1. aqueous-phase [Cu(H2P2O7)(H2O)2]−, seesaw, singlet, ligand bound by 2 phosphoryl O, protonated at phosphoryl O ×2; ligand, in any protonation state: pyrophosphate: ωB97M-V/SMD//B3LYP-D4 with 12 explicit outer waters net IAO charge on the outer-sphere waters -0.11 e
2. aqueous [MoO(C2H6O7P2)(OH)(H2O)2], octahedral, doublet, ligand bound by 2 phosphoryl O, protonated at alcohol O and phosphoryl O ×2; ligand, in any protonation state: 1-hydroxyethane-1,1-diphosphonate: ωB97M-V/SMD//B3LYP-D4 with 12 explicit outer waters net IAO charge on the outer-sphere waters 0.25 e
3. [Cu(C10H8N2)(H2O)2]+ in water, tetrahedral, singlet, ligand bound by 2 ring N; ligand, in any protonation state: 2,2′-bipyridine: ωB97M-V/SMD//B3LYP-D4 with 12 explicit outer waters net IAO charge on the outer-sphere waters 0.17 e
4. aqueous [Ba(H2PO4)(H2O)7]⁺, dodecahedral, singlet, ligand bound by 1 phosphoryl O, protonated at phosphoryl O ×2; ligand, in any protonation state: phosphate: ωB97M-V/SMD//B3LYP-D4 with 12 explicit outer waters net IAO charge on the outer-sphere waters 0.33 e
5. [VO(C2H3O2)(H2O)4]+ in water, octahedral, doublet, ligand bound by 1 carboxyl O; ligand, in any protonation state: acetate: ωB97M-V/SMD//B3LYP-D4 with 12 explicit outer waters net IAO charge on the outer-sphere waters 0.46 e
6. Ce(C3H6NO2)(H2O)7²⁺ (aq), capped square antiprismatic, doublet, ligand bound by 1 amine N and 1 carboxyl O; ligand, in any protonation state: L-alaninate: ωB97M-V/SMD//B3LYP-D4 with 12 explicit outer waters net IAO charge on the outer-sphere waters 0.39 e
7. aqueous-phase [Fe(C2O4)(OH)(H2O)3]−, octahedral, quintet, ligand bound by 2 carboxyl O; ligand, in any protonation state: oxalate: ωB97M-V/SMD//B3LYP-D4 with 12 explicit outer waters net IAO charge on the outer-sphere waters -0.21 e
8. [Pt(C2H8N2)(OH)(H2O)]+ in water, square planar, singlet, ligand bound by 2 amine N; ligand, in any protonation state: ethylenediamine: ωB97M-V/SMD//B3LYP-D4 with 12 explicit outer waters net IAO charge on the outer-sphere waters 0.12 e
9. [Mn(C2O4)(H2O)4]+ in water, octahedral, quintet, ligand bound by 2 carboxyl O; ligand, in any protonation state: oxalate: ωB97M-V/SMD//B3LYP-D4 with 12 explicit outer waters net IAO charge on the outer-sphere waters 0.51 e
10. aqueous [Hf(H3SiO4)(OH)2(H2O)3]⁺, octahedral, singlet, ligand bound by 1 O, protonated at O ×3; ligand, in any protonation state: silicate: ωB97M-V/SMD//B3LYP-D4 with 12 explicit outer waters net IAO charge on the outer-sphere waters 0.48 e
11. aqueous [Mn(C6H5O7)(OH)(H2O)4]²⁻, octahedral, sextet, ligand bound by 1 carboxyl O, protonated at alcohol O; ligand, in any protonation state: citrate: ωB97M-V/SMD//B3LYP-D4 with 12 explicit outer waters net IAO charge on the outer-sphere waters -0.57 e
12. aqueous-phase [Ag(CH2N5)2]−, linear, singlet, ligand bound by 2 ring N; ligand, in any protonation state: 5-aminotetrazolate: ωB97M-V/SMD//B3LYP-D4 with 12 explicit outer waters net IAO charge on the outer-sphere waters -0.43 e
13. aqueous [GeF(OH)(H2O)], trigonal pyramidal, singlet: ωB97M-V/SMD//B3LYP-D4 with 12 explicit outer waters net IAO charge on the outer-sphere waters 0.03 e
14. neutral complex [Pb(C2H3O2)(OH)(H2O)] in water, roughly seesaw, singlet, ligand bound by 2 carboxyl O; ligand, in any protonation state: acetate: ωB97M-V/SMD//B3LYP-D4 with 12 explicit outer waters net IAO charge on the outer-sphere waters -0.21 e
15. neutral complex [Mg(H3SiO4)(OH)(H2O)4] in water, octahedral, singlet, ligand bound by 1 O, protonated at O ×3; ligand, in any protonation state: silicate: ωB97M-V/SMD//B3LYP-D4 with 12 explicit outer waters net IAO charge on the outer-sphere waters 0.12 e
16. Cu(C10H13N2O8)(H2O)²⁻ ion in water solution, tetrahedral, singlet, ligand bound by 1 amine N and 2 carboxyl O, protonated at amine N; ligand, in any protonation state: ethylenediaminetetraacetate: ωB97M-V/SMD//B3LYP-D4 with 12 explicit outer waters net IAO charge on the outer-sphere waters -0.64 e
17. [CeF2(OH)(H2O)4]+ in water, capped trigonal prism, S = 0: ωB97M-V/SMD//B3LYP-D4 with 12 explicit outer waters net IAO charge on the outer-sphere waters 0.41 e